Task: estimate the HSEsol result for the (10-10) surface of CsNiI3 (P63/mmc) (13.7 Å film) (remark: not the ground state).
Answer: maximum local spin moment 1.545 μ_B